Calculated properties

Calculations on rock-salt calcium monotelluride (space group Fm-3m, No. 225) with strained cells' levels (r2SCAN, without spin-orbit coupling) yield an electrons' deformation potential of 3.7 eV.